When AgCoSeS (Cm, monoclinic) is calculated with r2SCAN+rVV10, the ΔEf is -0.35 eV atom⁻¹.
When GaAl3P3Sb (Cm) (-1% uniaxial strain along [010]) is calculated with PET-OMat-S (machine-learned potential), the atomic volume is 22.9 Å³ per atom.
When MgCd2HgSe4 (I-42m, tetragonal) is calculated with DFT (LDA), the electron effective mass is 0.06 m_e.
When B3 BeS (+1.5% (110) biaxial strain) is calculated with DFT-r2SCAN, the atomic volume is 14.8 Å³ per atom.
We ran AM05 on 9R-BaRuO3 (+5.4% shear, axes [1-100] and [11-20]) and found that its DOS within ~0.4 eV of EF is 0.588 states/eV per atom, its strain energy is 6.958 meV per atom and its shear stress is 2.932 GPa.
When Zr3ScCd4 (I4mm, tetragonal) (in the unit cell of Zr3ScAu4) is calculated with DFT-r2SCAN, the mean nearest-neighbour (NN) spacing is 2.944 Å and the mean Cd-site bond distance (CN = 14) is 3.148 Å.
When InAl3As2Sb2 (R3m) is calculated with DFT-PBEsol, the bulk modulus B is 58 GPa.
We ran DFT-r2SCAN on SrHgIn2Ge (I4mm) and found that its atomic volume is 26.6 Å³ per atom.
We ran r2SCAN+D3(BJ)-ATM on scheelite-type LuVO4 and found that its ΔEf is -3.25 eV atom⁻¹.
We ran DFT-PBEsol on K2SCl4I2 (I4/m, tetragonal) and found that its low-frequency dielectric constant is 10.5.
When Au3Ag (Pmm2, orthorhombic) (under an applied pressure of 4.5 GPa) is calculated with vdW-DF-cx, the atomic volume is 16.6 Å³ per atom.
We ran HISS on ZnIn2 (Cmmm, orthorhombic) (remark: doubtful: the k-mesh, or the interpolation on it, may be too coarse) and found that its DOS within ~0.2 eV of EF is 0.399 states/eV per atom.
We ran MACE-MPA-0 (machine-learned potential) on MnFe2Pt (I4/mmm) (on the lattice of MnFe2Ni) (remark: without LO-TO splitting) and found that its top zone-centre optical mode is 285 cm⁻¹.
We ran DFT-r2SCAN on VNbMoP3 (R3) and found that its DOS within ~0.4 eV of EF is 0.462 states/eV per atom.
We ran r2SCAN+D3(BJ) on V6PtZn (Pm-3, cubic) and found that its ΔEf is -0.27 eV atom⁻¹.
We ran r2SCAN+D3(BJ) on RbTaSCl4 (C2, monoclinic) (remark: doubtful) and found that its hole effective mass mh* harmonically averaged over directions is 3.065 m_e.